Within r2SCAN meta-GGA, a neutral Li interstitial in K3CrO8 in I-42m (24-atom cell) is found to have a total spin magnetic moment of the cell of 3 Bohr magnetons and a highest spin moment of any atom of 1.802 Bohr magnetons. Within r2SCAN meta-GGA, MgHf$_{2}$O$_{5}$ in Cmcm is found to have a formation energy per atom of -3.67 eV/atom.